Calculated properties

- rhombohedral Sr$_{2}$CaPt$_{7}$Al$_{2}$ (R-3m), Cd replacing Al, Cd doping level: 25%: PBEsol DOS within ~0.4 eV of E$_{F}$ 0.449 states/eV per atom
- tetragonal Pd$_{12}$Sn$_{3}$Bi (P4/mmm), neutral vacancy on the Pd sublattice (site 1 of 5), 32 atoms/cell: r2SCAN+SOC DOS within ~0.4 eV of E$_{F}$ 0.318 states/eV per atom
- orthorhombic Sc$_{6}$Rh$_{5}$Ge (Immm), neutral vacancy on the Rh sublattice (site 1 of 3), 24 atoms/cell: r2SCAN-L DOS within ~0.4 eV of E$_{F}$ 0.513 states/eV per atom
- monoclinic Ti$_{5}$Hf$_{2}$C$_{2}$N$_{5}$ (C2/m): HISS DOS within ~0.4 eV of E$_{F}$ 0.252 states/eV per atom
- rhombohedral Sc$_{2}$CS (R-3m): HSE06 DOS within ~0.4 eV of E$_{F}$ 0.016 states/eV per atom
- Mg6ZnGa (Fmmm), Sn substituting for Mg (next to 2 Ga, 8 Mg and 2 Zn), 1 in 24: r2SCAN DOS within ~0.4 eV of E$_{F}$ 0.362 states/eV per atom
- tetragonal YTaGe (I4/mmm), neutral native Ta interstitial, 30 atoms/cell: v2-sregTM DOS within ~0.4 eV of E$_{F}$ 0.695 states/eV per atom
- trigonal MoVS$_{3}$Se (P3m1), neutral vacancy on the Mo sublattice (next to 3 S and 3 Se), 36 atoms/cell: rVV10 DOS within ~0.4 eV of E$_{F}$ 0.436 states/eV per atom, spin polarization P close to the Fermi level -18.06 %, total spin moment m$_{s}$ of the cell 5.371 Bohr magnetons, largest local magnetic moment (spin contribution) 0.818 Bohr magnetons